Computed values

- cubic ScZrRh2 in Fm-3m, (110) facet, 4.6 Å film: r²SCAN density of states within about 0.2 eV of the Fermi energy 0.708 states/eV per atom
- trigonal PtSeTe in P-3m1, freestanding sheet, 1 layer: LDA density of states within about 0.2 eV of the Fermi energy 0.400 states/eV per atom
- tetragonal PtSi (platinum monosilicide) in I4/mcm, (110) facet, 11.6 Å film: r²SCAN+SOC density of states within about 0.2 eV of the Fermi energy 0.220 states/eV per atom
- trigonal BaSrPt in P3m1, (11-20) facet, 8.8 Å film: r²SCAN density of states within about 0.2 eV of the Fermi energy 0.377 states/eV per atom